Calculated properties

We ran r2SCAN+rVV10 on Pca2₁ ZrO2 with 3.12% Si on the cation sites (0 GPa, Zr31SiO64 quasirandom supercell, single configuration, single domain, 1-axis on the long axis, 3-axis on the polarization vector as defined from cubic fluorite) (remark: not checked against measurements) and found that its second-order elastic constant C44 is 78 GPa, its second-order elastic constant C55 is 72 GPa and its second-order elastic constant C66 is 110 GPa. We ran DFT-LDA on Pca2₁ Hf0.5Zr0.5O2 with In on 3.12% and Ta on 3.12% of the cation sites (0 GPa, Hf15Zr15InTaO64 quasirandom supercell, single configuration, single domain, 1-axis on the long axis, 3-axis on the polarization vector as defined from cubic fluorite) (remark: not checked against measurements) and found that its second-order elastic constant C44 is 90 GPa, its second-order elastic constant C55 is 96 GPa and its second-order elastic constant C66 is 135 GPa. We ran r2SCAN+rVV10 on Pca2₁ HfO2 with 6.25% Sn on the cation sites ((111) layer strained biaxially by -2%, random alloy modelled by a single Hf30Sn2O64 SQS, no domain walls, long axis as 1 and polarization direction as 3, fluorite taken as the nonpolar reference) (remark: not checked against measurements) and found that its second-order elastic constant C44 is 102 GPa, its second-order elastic constant C55 is 107 GPa and its second-order elastic constant C66 is 151 GPa. We ran GGA-PBEsol on polar orthorhombic (Pca21) ZrO2 with Mg on 6.25% of the cation sites and compensating vacancies on 3.12% of the O sites ((001) film at +2% biaxial strain, one quasi-random Zr30Mg2O62 cell, single domain, axis 1 the long one and 3 along the polarization as counted from fluorite) (remark: not checked against measurements) and found that its second-order elastic constant C44 is 61 GPa, its second-order elastic constant C55 is 50 GPa and its second-order elastic constant C66 is 72 GPa. We ran DFT-LDA on polar o-ZrO2 with 3.12% of the cations replaced by Sr and 1.56% of the O sites left vacant as compensation ((111) layer strained biaxially by 0%, random alloy modelled by a single Zr31SrO63 SQS, no domain walls, long axis as 1 and polarization direction as 3, fluorite taken as the nonpolar reference) (remark: not checked against measurements) and found that its second-order elastic constant C44 is 83 GPa, its second-order elastic constant C55 is 85 GPa and its second-order elastic constant C66 is 116 GPa. When Pca2₁ ZrO2 with 3.12% Ti on the cation sites (0 GPa, Zr31TiO64 quasirandom supercell, single configuration, single domain, 1-axis on the long axis, 3-axis on the polarization vector as defined from cubic fluorite) is calculated with HSE (remark: not checked against measurements), the second-order elastic constant C44 is 87 GPa, the second-order elastic constant C55 is 75 GPa and the second-order elastic constant C66 is 117 GPa. When polar orthorhombic (Pca21) ZrO2 with Ce on 12.5% of the cation sites, with the dopants clustered on neighbouring sites (stress-free, Zr28Ce4O64 cell, single domain, axis 1 the long one and 3 along the polarization as counted from fluorite) is calculated with r2SCAN+rVV10 (remark: not checked against measurements), the second-order elastic constant C44 is 81 GPa, the second-order elastic constant C55 is 78 GPa and the second-order elastic constant C66 is 111 GPa. We ran r2SCAN+rVV10 on polar orthorhombic (Pca21) Hf0.5Zr0.5O2 with La on 3.12% of the cation sites, Ga on 3.12% of the cation sites and compensating vacancies on 1.56% of the O sites (stress-free, one quasi-random Hf15Zr15LaGaO63 cell, single domain, axis 1 the long one and 3 along the polarization as counted from fluorite) (remark: not checked against measurements) and found that its second-order elastic constant C44 is 90 GPa, its second-order elastic constant C55 is 87 GPa and its second-order elastic constant C66 is 119 GPa. We ran DFT-LDA on polar o-Hf0.5Zr0.5O2 with 6.25% of the cations replaced by Ca and 3.12% of the O sites left vacant as compensation ((111) layer strained biaxially by -2%, random alloy modelled by a single Hf15Zr15Ca2O62 SQS, no domain walls, long axis as 1 and polarization direction as 3, fluorite taken as the nonpolar reference) (remark: not checked against measurements) and found that its second-order elastic constant C44 is 84 GPa, its second-order elastic constant C55 is 79 GPa and its second-order elastic constant C66 is 113 GPa. We ran r2SCAN+rVV10 on cation–anion codoped Pca2₁ Hf0.5Zr0.5O2 (Ta on 3.12% of cation sites, N on 1.56% of anion sites) (0 GPa, Zr16Hf15TaO63N quasirandom supercell, single configuration, single domain, 1-axis on the long axis, 3-axis on the polarization vector as defined from cubic fluorite) (remark: not checked against measurements) and found that its second-order elastic constant C44 is 93 GPa, its second-order elastic constant C55 is 94 GPa and its second-order elastic constant C66 is 133 GPa. We ran r²SCAN on polar o-HfO2 with 6.25% of the cations replaced by Sc and 1.56% of the O sites left vacant as compensation ((001) layer strained biaxially by +3%, random alloy modelled by a single Hf30Sc2O63 SQS, no domain walls, long axis as 1 and polarization direction as 3, fluorite taken as the nonpolar reference) (remark: not checked against measurements) and found that its second-order elastic constant C44 is 78 GPa, its second-order elastic constant C55 is 32 GPa and its second-order elastic constant C66 is 81 GPa. We ran GGA-PBEsol on polar orthorhombic (Pca21) Hf0.5Zr0.5O2 with Sc on 6.25% of the cation sites and compensating vacancies on 1.56% of the O sites ((001) film at -3% biaxial strain, one quasi-random Hf15Zr15Sc2O63 cell, single domain, axis 1 the long one and 3 along the polarization as counted from fluorite) (remark: not checked against measurements) and found that its second-order elastic constant C44 is 82 GPa, its second-order elastic constant C55 is 95 GPa and its second-order elastic constant C66 is 138 GPa. When Pca21-phase Hf0.5Zr0.5O2 doped with 6.25% Y and 6.25% Gd (cation-site basis) and containing 3.12% compensating O vacancies (O-site basis) (0 GPa, Hf14Zr14Y2Gd2O62 quasirandom supercell, single configuration, single domain, 1-axis on the long axis, 3-axis on the polarization vector as defined from cubic fluorite) is calculated with DFT-LDA (remark: not checked against measurements), the second-order elastic constant C44 is 69 GPa, the second-order elastic constant C55 is 67 GPa and the second-order elastic constant C66 is 98 GPa. When polar o-ZrO2 with 12.5% of the cations replaced by Ga and 3.12% of the O sites left vacant as compensation ((001) layer strained biaxially by 0%, random alloy modelled by a single Zr28Ga4O62 SQS, no domain walls, long axis as 1 and polarization direction as 3, fluorite taken as the nonpolar reference) is calculated with r²SCAN (remark: not checked against measurements; the polar phase is strongly distorted), the second-order elastic constant C44 is 63 GPa, the second-order elastic constant C55 is 42 GPa and the second-order elastic constant C66 is 56 GPa. We ran r²SCAN on polar orthorhombic (Pca21) HfO2 ((001) film at +2% biaxial strain, single domain, axis 1 the long one and 3 along the polarization as counted from fluorite) (remark: not checked against measurements) and found that its second-order elastic constant C44 is 91 GPa, its second-order elastic constant C55 is 69 GPa and its second-order elastic constant C66 is 111 GPa. We ran DFT-LDA on polar o-HfO2 with 12.5% of the cations replaced by La and 3.12% of the O sites left vacant as compensation ((001) layer strained biaxially by 0%, random alloy modelled by a single Hf28La4O62 SQS, no domain walls, long axis as 1 and polarization direction as 3, fluorite taken as the nonpolar reference) (remark: not checked against measurements) and found that its second-order elastic constant C44 is 77 GPa, its second-order elastic constant C55 is 67 GPa and its second-order elastic constant C66 is 86 GPa. When polar o-Hf0.5Zr0.5O2 with 6.25% of the cations replaced by Ga and 1.56% of the O sites left vacant as compensation ((001) layer strained biaxially by +2%, random alloy modelled by a single Hf15Zr15Ga2O63 SQS, no domain walls, long axis as 1 and polarization direction as 3, fluorite taken as the nonpolar reference) is calculated with r²SCAN (remark: not checked against measurements), the second-order elastic constant C44 is 73 GPa, the second-order elastic constant C55 is 30 GPa and the second-order elastic constant C66 is 75 GPa. We ran DFT-LDA on polar o-HfO2 with 3.12% of the cations replaced by Ca and 1.56% of the O sites left vacant as compensation ((111) layer strained biaxially by +3%, random alloy modelled by a single Hf31CaO63 SQS, no domain walls, long axis as 1 and polarization direction as 3, fluorite taken as the nonpolar reference) (remark: not checked against measurements) and found that its second-order elastic constant C44 is 73 GPa, its second-order elastic constant C55 is 57 GPa and its second-order elastic constant C66 is 95 GPa. When polar orthorhombic (Pca21) Hf0.5Zr0.5O2 with Si on 6.25% of the cation sites ((001) film at -2% biaxial strain, one quasi-random Hf15Zr15Si2O64 cell, single domain, axis 1 the long one and 3 along the polarization as counted from fluorite) is calculated with GGA-PBEsol (remark: not checked against measurements), the second-order elastic constant C44 is 81 GPa, the second-order elastic constant C55 is 66 GPa and the second-order elastic constant C66 is 117 GPa. When polar orthorhombic (Pca21) ZrO2 with Y on 6.25% of the cation sites, Ga on 6.25% of the cation sites and compensating vacancies on 3.12% of the O sites (stress-free, one quasi-random Zr28Y2Ga2O62 cell, single domain, axis 1 the long one and 3 along the polarization as counted from fluorite) is calculated with HSE (remark: not checked against measurements; the polar phase is strongly distorted), the second-order elastic constant C44 is 68 GPa, the second-order elastic constant C55 is 53 GPa and the second-order elastic constant C66 is 90 GPa. We ran GGA-PBEsol on polar orthorhombic (Pca21) HfO2 with Ce on 6.25% of the cation sites ((001) film at 0% biaxial strain, one quasi-random Hf30Ce2O64 cell, single domain, axis 1 the long one and 3 along the polarization as counted from fluorite) (remark: not checked against measurements) and found that its second-order elastic constant C44 is 88 GPa, its second-order elastic constant C55 is 86 GPa and its second-order elastic constant C66 is 125 GPa. We ran r²SCAN on polar orthorhombic (Pca21) HfO2 with Be on 3.12% of the cation sites and compensating vacancies on 1.56% of the O sites ((111) film at +2% biaxial strain, one quasi-random Hf31BeO63 cell, single domain, axis 1 the long one and 3 along the polarization as counted from fluorite) (remark: not checked against measurements) and found that its second-order elastic constant C44 is 83 GPa, its second-order elastic constant C55 is 49 GPa and its second-order elastic constant C66 is 96 GPa. When polar o-ZrO2 with 6.25% of the cations replaced by Ba and 3.12% of the O sites left vacant as compensation ((001) layer strained biaxially by -2%, random alloy modelled by a single Zr30Ba2O62 SQS, no domain walls, long axis as 1 and polarization direction as 3, fluorite taken as the nonpolar reference) is calculated with r²SCAN (remark: not checked against measurements), the second-order elastic constant C44 is 84 GPa, the second-order elastic constant C55 is 81 GPa and the second-order elastic constant C66 is 112 GPa. When Pca2₁ Hf0.5Zr0.5O2 with 12.5% Ti on the cation sites ((111) layer strained biaxially by 0%, random alloy modelled by a single Hf14Zr14Ti4O64 SQS, no domain walls, long axis as 1 and polarization direction as 3, fluorite taken as the nonpolar reference) is calculated with GGA-PBEsol (remark: not checked against measurements), the second-order elastic constant C44 is 80 GPa, the second-order elastic constant C55 is 74 GPa and the second-order elastic constant C66 is 118 GPa.